Calculations on the reaction BH3(g) → BH2* + H* (dissociative adsorption) at two neighbouring atoms of a step's edge (bare Si and bare Si) on otherwise hydrogen-covered silicon (001)-(2×1) surface with SB steps in the nonrebonded configuration (A = 4.73 nm² per surface cell) with r2SCAN+rVV10 (remark: this method missed its lab check on barriers; a barrierless path may exist; a spin crossing wasn't calculated; the saddle may be that of another motion) yield an Ea (relative to the adsorbed state) of 0.01 eV, an apparent activation energy (TS relative to the separated reactants) of -1.07 eV and an energy barrier of the reverse step of 0.99 eV. With LAK on r2SCAN geometries, we obtain for the F-43m phase of SiGe with C-for-Si substitution at 6.25% of the Si positions (doping level 1.5×10²¹ cm⁻³) (ordered alloy, neutral dopants in a periodic supercell, undoped r2SCAN lattice parameters, without SOC) (remark: not checked against measurements) a L-valley energy relative to the conduction band minimum in the undoped host of 0.451 eV.